DFT results

r²SCAN run on Ti-doped t-HfO2 (P42/nmc, 6.25% Ti on cation sites), clamped to the polar phase's (111) plane at -2% biaxial strain, in its own lowest orientation, one quasi-random Hf30Ti2O64 cell (remark: not checked against measurements; the tetragonal cell is distorted, and is tetragonal only on average) finished: shortest axis of the pseudocubic unit cell = 5.092 Å, pseudocubic lattice parameter bpc, with apc ≤ bpc ≤ cpc = 5.098 Å, longest cell edge in the pseudocubic setting = 5.278 Å
HSE run on tetragonal (P42/nmc) ZrO2 with Al on 12.5% of the cation sites and compensating vacancies on 3.12% of the O sites, with the dopants filling adjacent cation planes in turn, normal to the polar phase's a axis, stress-free, Zr28Al4O62 cell (remark: not checked against measurements; the tetragonal cell is distorted, and is tetragonal only on average) finished: shortest axis of the pseudocubic unit cell = 5.054 Å, pseudocubic lattice parameter bpc, with apc ≤ bpc ≤ cpc = 5.072 Å, longest cell edge in the pseudocubic setting = 5.191 Å
r²SCAN+rVV10 run on Nd:ZrO2 in the antipolar Pbca phase, 18.8 cation% Nd, with compensating V_O on 4.69% of O sites, stress-free, one quasi-random Zr26Nd6O61 cell (remark: not checked against measurements) finished: shortest axis of the pseudocubic unit cell = 5.161 Å, pseudocubic lattice parameter bpc, with apc ≤ bpc ≤ cpc = 5.181 Å, longest cell edge in the pseudocubic setting = 5.273 Å
GGA-PBEsol run on tetragonal (P42/nmc) ZrO2 with Y on 3.12% of the cation sites and V on 3.12% of the cation sites, stress-free, one quasi-random Zr30YVO64 cell (remark: not checked against measurements) finished: shortest axis of the pseudocubic unit cell = 5.075 Å, pseudocubic lattice parameter bpc, with apc ≤ bpc ≤ cpc = 5.082 Å, longest cell edge in the pseudocubic setting = 5.174 Å
GGA-PBEsol run on non-polar orthorhombic (Pbcn) HfO2 with Gd on 6.25% of the cation sites, Ce on 3.12% of the cation sites and compensating vacancies on 1.56% of the O sites, stress-free, one quasi-random Hf29Gd2CeO63 cell (remark: not checked against measurements) finished: shortest axis of the pseudocubic unit cell = 4.980 Å, pseudocubic lattice parameter bpc, with apc ≤ bpc ≤ cpc = 5.217 Å, longest cell edge in the pseudocubic setting = 5.666 Å
GGA-PBEsol run on polar orthorhombic (Pca21) ZrO2, clamped to the polar phase's (111) plane at 0% biaxial strain, in its own lowest orientation (remark: not checked against measurements) finished: shortest axis of the pseudocubic unit cell = 5.050 Å, pseudocubic lattice parameter bpc, with apc ≤ bpc ≤ cpc = 5.070 Å, longest cell edge in the pseudocubic setting = 5.257 Å
r²SCAN+rVV10 run on nonpolar Pbcn phase of HfO2 with 12.5% of the cations replaced by Gd, 6.25% by Ti and 3.12% of the O atoms removed for charge neutrality, stress-free, one quasi-random Hf26Gd4Ti2O62 cell (remark: not checked against measurements) finished: shortest axis of the pseudocubic unit cell = 5.023 Å, pseudocubic lattice parameter bpc, with apc ≤ bpc ≤ cpc = 5.212 Å, longest cell edge in the pseudocubic setting = 5.648 Å
GGA-PBEsol run on La-doped tetragonal (P42/nmc) ZrO2 with La on 12.5% of cation sites and compensating vacancies on 3.12% of O sites, clamped to the polar phase's (001) plane at 0% biaxial strain, in its own lowest orientation, one quasi-random Zr28La4O62 cell (remark: not checked against measurements; the tetragonal cell is distorted, and is tetragonal only on average) finished: shortest axis of the pseudocubic unit cell = 5.127 Å, pseudocubic lattice parameter bpc, with apc ≤ bpc ≤ cpc = 5.134 Å, longest cell edge in the pseudocubic setting = 5.257 Å
LDA run on Pca2₁ Hf0.5Zr0.5O2 with 6.25% Ce on the cation sites, clamped to the polar phase's (001) plane at -2% biaxial strain, in its own lowest orientation, one quasi-random Hf15Zr15Ce2O64 cell (remark: not checked against measurements) finished: shortest axis of the pseudocubic unit cell = 4.924 Å, pseudocubic lattice parameter bpc, with apc ≤ bpc ≤ cpc = 5.111 Å, longest cell edge in the pseudocubic setting = 5.237 Å
r²SCAN+rVV10 run on 12.5 cat.% Al-doped tetragonal (P42/nmc) HfO2 with charge-compensating vacancies on 3.12% of the oxygen sites and the dopants filling consecutive cation planes perpendicular to the c axis of the polar phase, stress-free, Hf28Al4O62 cell (remark: not checked against measurements; the tetragonal cell is distorted, and is tetragonal only on average) finished: shortest axis of the pseudocubic unit cell = 5.013 Å, pseudocubic lattice parameter bpc, with apc ≤ bpc ≤ cpc = 5.052 Å, longest cell edge in the pseudocubic setting = 5.185 Å
HSE run on monoclinic P21/c ZrO2 with 6.25% cation-site In doping and 1.56% of O sites vacant for charge compensation, stress-free, one quasi-random Zr30In2O63 cell (remark: not checked against measurements) finished: shortest axis of the pseudocubic unit cell = 5.160 Å, pseudocubic lattice parameter bpc, with apc ≤ bpc ≤ cpc = 5.196 Å, longest cell edge in the pseudocubic setting = 5.331 Å
GGA-PBEsol run on monoclinic (P21/c) ZrO2 with Ca on 6.25% of the cation sites and compensating vacancies on 3.12% of the O sites, clamped to the polar phase's (001) plane at -2% biaxial strain, in its own lowest orientation, one quasi-random Zr30Ca2O62 cell (remark: not checked against measurements) finished: shortest axis of the pseudocubic unit cell = 4.977 Å, pseudocubic lattice parameter bpc, with apc ≤ bpc ≤ cpc = 5.102 Å, longest cell edge in the pseudocubic setting = 5.430 Å
r²SCAN run on Hf0.5Zr0.5O2, tetragonal, S.G. P42/nmc, cation sites 6.25% Ga and 6.25% Ta, stress-free, one quasi-random Hf14Zr14Ga2Ta2O64 cell (remark: not checked against measurements; the tetragonal cell has distorted in this method) finished: shortest axis of the pseudocubic unit cell = 5.066 Å, pseudocubic lattice parameter bpc, with apc ≤ bpc ≤ cpc = 5.095 Å, longest cell edge in the pseudocubic setting = 5.264 Å
r²SCAN+rVV10 run on monoclinic P21/c Hf0.5Zr0.5O2 with 12.5% cation-site Bi doping and 3.12% of O sites vacant for charge compensation, stress-free, one quasi-random Hf14Zr14Bi4O62 cell (remark: not checked against measurements) finished: shortest axis of the pseudocubic unit cell = 5.181 Å, pseudocubic lattice parameter bpc, with apc ≤ bpc ≤ cpc = 5.208 Å, longest cell edge in the pseudocubic setting = 5.405 Å
r²SCAN run on ZrO2 + 9.38 at.% Ge (cation basis), orthorhombic Pbca, antipolar, stress-free, one quasi-random Zr29Ge3O64 cell (remark: not checked against measurements) finished: shortest axis of the pseudocubic unit cell = 5.026 Å, pseudocubic lattice parameter bpc, with apc ≤ bpc ≤ cpc = 5.087 Å, longest cell edge in the pseudocubic setting = 5.235 Å
LDA run on Ba:ZrO2 in the antipolar Pbca phase, 3.12 cation% Ba, with compensating V_O on 1.56% of O sites, clamped to the polar phase's (001) plane at +2% biaxial strain, in its own lowest orientation, one quasi-random Zr31BaO63 cell (remark: not checked against measurements) finished: shortest axis of the pseudocubic unit cell = 4.916 Å, pseudocubic lattice parameter bpc, with apc ≤ bpc ≤ cpc = 5.117 Å, longest cell edge in the pseudocubic setting = 5.337 Å
HSE run on Si-doped t-ZrO2 (P42/nmc, 6.25% Si on cation sites), stress-free, one quasi-random Zr30Si2O64 cell (remark: not checked against measurements; the tetragonal cell is distorted, and is tetragonal only on average) finished: shortest axis of the pseudocubic unit cell = 5.054 Å, pseudocubic lattice parameter bpc, with apc ≤ bpc ≤ cpc = 5.067 Å, longest cell edge in the pseudocubic setting = 5.210 Å
GGA-PBEsol run on antipolar orthorhombic (Pbca) ZrO2 with Gd on 6.25% of the cation sites and compensating vacancies on 1.56% of the O sites, clamped to the polar phase's (111) plane at +1% biaxial strain, in its own lowest orientation, one quasi-random Zr30Gd2O63 cell (remark: not checked against measurements) finished: shortest axis of the pseudocubic unit cell = 5.072 Å, pseudocubic lattice parameter bpc, with apc ≤ bpc ≤ cpc = 5.125 Å, longest cell edge in the pseudocubic setting = 5.278 Å
LDA run on P21/c monoclinic phase of HfO2 with Sn dopants occupying 12.5% of cation sites, stress-free, one quasi-random Hf28Sn4O64 cell (remark: not checked against measurements) finished: shortest axis of the pseudocubic unit cell = 5.051 Å, pseudocubic lattice parameter bpc, with apc ≤ bpc ≤ cpc = 5.134 Å, longest cell edge in the pseudocubic setting = 5.227 Å
r²SCAN run on monoclinic (P21/c) ZrO2 with Al on 12.5% of the cation sites and Nb on 12.5% of the cation sites, stress-free, one quasi-random Zr24Al4Nb4O64 cell (remark: not checked against measurements) finished: shortest axis of the pseudocubic unit cell = 5.086 Å, pseudocubic lattice parameter bpc, with apc ≤ bpc ≤ cpc = 5.101 Å, longest cell edge in the pseudocubic setting = 5.337 Å
LDA run on cation–anion co-doped tetragonal ZrO2 (P42/nmc) with Sc on 3.12% of cation sites and Cl on 1.56% of anion sites, stress-free, one quasi-random Zr31ScO63Cl cell (remark: not checked against measurements) finished: shortest axis of the pseudocubic unit cell = 5.053 Å, pseudocubic lattice parameter bpc, with apc ≤ bpc ≤ cpc = 5.053 Å, longest cell edge in the pseudocubic setting = 5.153 Å
HSE run on Al,Ce-codoped t-ZrO2 (P42/nmc) with 6.25% Al and 3.12% Ce on the cation sublattice and 1.56% of O sites vacant for charge compensation, stress-free, one quasi-random Zr29Al2CeO63 cell (remark: not checked against measurements; the tetragonal cell is distorted, and is tetragonal only on average) finished: shortest axis of the pseudocubic unit cell = 5.074 Å, pseudocubic lattice parameter bpc, with apc ≤ bpc ≤ cpc = 5.096 Å, longest cell edge in the pseudocubic setting = 5.220 Å
HSE run on tetragonal (P42/nmc) HfO2 doped with V on 12.5% of the cation sites and charge-compensating vacancies on 3.12% of the cation sites, stress-free, one quasi-random Hf27V4O64 cell (remark: not checked against measurements; the tetragonal cell is distorted, and is tetragonal only on average) finished: shortest axis of the pseudocubic unit cell = 5.041 Å, pseudocubic lattice parameter bpc, with apc ≤ bpc ≤ cpc = 5.051 Å, longest cell edge in the pseudocubic setting = 5.258 Å
GGA-PBEsol run on Y-doped tetragonal (P42/nmc) ZrO2 with Y on 18.8% of cation sites and compensating vacancies on 4.69% of O sites, stress-free, one quasi-random Zr26Y6O61 cell (remark: nearer to cubic than to tetragonal) finished: shortest axis of the pseudocubic unit cell = 5.124 Å, pseudocubic lattice parameter bpc, with apc ≤ bpc ≤ cpc = 5.127 Å, longest cell edge in the pseudocubic setting = 5.130 Å